First-principles data

AlCl3 on the (100) surface of rhodium | rev-vdW-DF2 | minimum adsorbate–surface Al–Rh distance 2.42 Å | minimum adsorbate–surface Cl–Rh distance 2.44 Å | longest Al-Cl bond length in the adsorbate 2.33 Å